Computed values

O at the Σ11 (332)[1-10] symmetric tilt grain boundary in fcc Cu, one solute atom per 1.20 nm² by DFT-r2SCAN (remark: not checked against measurements) => free-surface segregation energy from an interstitial site in bulk Cu (negative if bound) (solute at its most stable site on either fracture surface) -2.16 eV